DFT results

| Compound | Symmetry | Case | Theory | Result |
|---|---|---|---|---|
| monoclinic La₃Al₃N₂O₆ | Cm, monoclinic | +1.2% [001] uniaxial strain | PET-OMat-S (machine-learned potential) | volume per atom 15.4 Å³ per atom |
| monoclinic Ge₂ZrTiO₈ | P2, monoclinic | (001)-plane biaxial strain: +0.75% | PBE | electron effective mass 1.79 m₀ |